PtNi$_3$SiGe (No. 187) by LDA => formation energy -0.3 eV/atom